Task: estimate the DFT-r2SCAN result for an O atom (bonded to 2 In and 2 Ga; to 1 In and 2 Ga without the defect; 3.20 Å from the defect) at an O vacancy (charge +2; the missing O was bonded to 1 In, 1 Ga and 1 Zn; nearest metals Ga at 2.2 Å, In at 2.3 Å, Zn at 2.3 Å, Zn at 2.7 Å and Zn at 3.2 Å) in amorphous InGaZnO4 quenched at 3 K/ps (remark: such values missed their lab check; a learned potential made the glass; the sign means little, as η is near 1).
Answer: quadrupole coupling C_Q of ¹⁷O 2.72 MHz and field-gradient asymmetry η 0.94